Calculated properties

When an ordered monolayer of the alcohol C4H10O (R-OH → RO* + ½ H2, R = butyl) on clean platinum (111) surface (2-molecule cell, 4.28 molecules/nm²) is calculated with r2SCAN+rVV10 on rev-vdW-DF2 geometries (remark: this kind of calculation missed its lab check; such changes were mostly too negative), the ΔWF upon coating is -0.97 eV.
We ran LAK on r2SCAN geometries on an O atom (bonded to 1 In and 2 Ga; 2.63 Å from the defect) at interstitial H (charge +1; as a hydroxyl; nearest metals Ga at 2.3 Å, Ga at 2.5 Å, Ga at 2.5 Å, Ga at 2.7 Å and Ga at 3.2 Å) in amorphous indium gallium oxide with an atomic In:Ga ratio of 1:5 (remark: such values missed their lab check; a learned potential made the glass) and found that its NQCC C_Q for ¹⁷O is 5.22 MHz.
When CH3CH2OH* → CH3CHOH* + H* on Mo(110) already carrying 10.7 × 10¹⁴ CO/cm² (1.12 nm² of surface per periodic cell) is calculated with harmonic transition-state theory on RPBE//rev-vdW-DF2 (remark: the reactant is unbound in this method, so this means little), the log10(kf/s⁻¹) at 200 °C is -4.4, the log10(kf/s⁻¹) at 300 °C is -1.4 and the log10(kf/s⁻¹) at 400 °C is 0.7.
When an O atom (neighbours Ga at 1.83 Å (which has 4 O), Zn at 1.91 Å (4 O), Zn at 1.95 Å (4 O); 3.77 Å from the defect) at an O vacancy holding one H (charge -1; as H on metal; the missing O was bonded to 4 Zn; nearest metals Zn at 1.8 Å, Zn at 1.8 Å, Zn at 2.0 Å, Zn at 2.2 Å and Ga at 3.1 Å) in amorphous Ga-Zn oxide (Ga:Zn = 1:2) is calculated with HSE06 ΔSCF on r2SCAN geometries (remark: not checked against measurements; a learned potential made the glass; it may ionize in a larger cell; metals trap two of the electrons, and in HSE06 such forms are almost never as stable as charge +1; without the cell's charged background, about 0.2 eV higher per unit of positive charge), the O 1s chemical shift in binding energy, referenced to the average of all O sites in the defect-free film is -0.70 eV.